Task: estimate the MACE-MPA-0 (machine-learned potential) result for Hg2CdSSe2 (Imm2).
Answer: Hill-averaged shear modulus GH 13.05 GPa, VRH-averaged elastic modulus E 35.44 GPa, ν_VRH 0.358, polycrystalline longitudinal elastic wave velocity vl 2.984 km/s, aggregate shear-wave velocity VS 1.405 km/s and Debye temperature from elastic constants 152.4 K